Simulation summary

[r2SCAN+rVV10] initially clean Ag(111) after adsorption of 4.6 S atoms per nm², 0.86 nm² cell (remark: a rebuilt layer, which a real surface needn't reach; from a provisional projection): mean S-Ag ICOHP (added S bonded to 4 Ag) = -1.65 eV, mean S-Ag bond order ICOBI (added S bonded to 4 Ag) = 0.30